YRh2Zn3 [P6/mmm, no. 191], neutral vacancy on the Zn sublattice (V_Zn), supercell of 36 atoms | GGA-PBEsol | electronic density of states near the Fermi level (within about 0.4 eV): 0.676 states/eV per atom
LiNbO3-type magnesium titanate [R3c, no. 161], (11-20)-oriented surface, slab thickness = 5.1 Å | vdW-DF3-opt1 (remark: doubtful: it includes the strain energy of another functional's geometry) | specific surface energy: 1.5 J/m^2
Y5ScAsS5 [P1] | r2SCAN+SOC | electronic density of states near the Fermi level (within about 0.4 eV): 0.422 states/eV per atom | enthalpy of mixing ΔH_mix from the C2/m end members Sc6AsS5 and Y6AsS5: 11.83 meV/atom
ordered SnS1.6Se0.4 [P-3m1, no. 164], Bi dopant on a Sn site (Bi_Sn) (site 1 of 3), 1 out of 15 | r2SCAN+D3(BJ) | calculated HOMO-LUMO energy gap ΔE_HL: 0.000 eV
Sc2H2ClBr3 [P3m1], S substituting for Br (site 3 of 3), 1 in 12 | optB88-vdW (remark: doubtful: the moment doesn't fit the electron count, so bands are partly filled on this k-mesh) | total spin moment per cell: 0.556 Bohr magnetons | largest local spin magnetic moment μ_spin: 0.195 Bohr magnetons
In2PbMnCl6 [R-3], neutral In vacancy, 30-atom cell | r²SCAN | average outward relaxation of the first-neighbor shell around the defect: 0.157 Å | largest displacement magnitude among host-lattice atoms: 0.406 Å
MgYPd5P2 [P4/mmm, no. 123], neutral O in an interstitial position (O_i), supercell of 36 atoms | GGA-PBEsol | electronic density of states near the Fermi level (within about 0.4 eV): 0.292 states/eV per atom
silver aluminum sulfide [P3m1, no. 156], Sn dopant on an Ag site (Sn_Ag), 1 out of 9 | r²SCAN | lattice parameter a: 3.527 Å | unit cell dimension c: 6.991 Å | average bond length at the dopant site (4 nearest neighbors): 2.913 Å | ΔV_atom/V_atom: 2.612 %
ordered CaPb2TeSe1.5S0.5 [Pmmm, no. 47] | GGA-PBEsol | cell volume per atom: 29 Å³ per atom
VGe2O6 [C2/c], (001) surface, 5.2 Å film | HSE12s | calculated E_g: 0.9 eV
Ba2Y2Bi2S [I4/mmm, no. 139], (100)-oriented surface, slab thickness = 7.7 Å | rev-vdW-DF2 | work function φ: 2.9 eV
Cs2IrFCl5 [I4mm, no. 107] | GGA-PBEsol | electronic density of states near the Fermi level (within about 0.2 eV): 0.763 states/eV per atom | DOS spin polarization near E_F: -87.02 % | arithmetic mean of the Voigt and Reuss shear moduli: 5.79 GPa | Young's modulus (Voigt–Reuss–Hill average): 14.81 GPa | C11: 17.47 GPa | C12: 5.11 GPa